MgAu₄In (space group Cmmm, orthorhombic) / r²SCAN / bare plasma frequency ωpl 7.75 eV / root mean square (RMS) electron velocity on the Fermi surface 12.0 ×10⁵ m/s / product of resistivity and mean free path 10.1 ×10⁻¹⁶ Ω m² / ωp,min 7.59 eV / maximum plasma frequency 7.99 eV / electrical resistivity times electron mean free path (ρ·λ) for transport along the best axis 9.58 ×10⁻¹⁶ Ω m²